bismuth tellurium iodide (BiTeI) (R-3m), temperature: 600, bands: hse06, carriers: electrons, doping: 19 by perturbation theory (r2SCAN) -> optical dielectric constant (AMSET input) 9.8
indium sesquiselenide (In$_{2}$Se$_{3}$) (C2), temperature: 600, bands: hse06, carriers: electrons, doping: 19 by perturbation theory (r2SCAN) -> optical dielectric constant (AMSET input) 8.7
K2CdSn (Cmcm), temperature: 600, bands: hse06, carriers: electrons, doping: 19 by perturbation theory (r2SCAN) -> optical dielectric constant (AMSET input) 10.8
GeAsTe (Pnna), temperature: 900, bands: hse06, carriers: electrons, doping: 19 by perturbation theory (r2SCAN) -> optical dielectric constant (AMSET input) 8.9
ZnBiSb (P4$_{1}$2$_{1}$2), temperature: 600, bands: hse06, carriers: electrons, doping: 19 by perturbation theory (r2SCAN) -> optical dielectric constant (AMSET input) 15.8
GeSiTe$_{3}$ (C2), temperature: 600, bands: hse06, carriers: electrons, doping: 19 by perturbation theory (r2SCAN) -> optical dielectric constant (AMSET input) 9.1
Sr$_{3}$LuBi$_{3}$ (P2$_{1}$3), temperature: 600, bands: hse06, carriers: holes, doping: 19 by perturbation theory (r2SCAN) -> optical dielectric constant (AMSET input) 13.1
Cu$_{6}$HgTi$_{2}$Se$_{8}$ (P-4m2), temperature: 300, bands: hse06, carriers: electrons, doping: 19 by perturbation theory (r2SCAN) -> optical dielectric constant (AMSET input) 8.6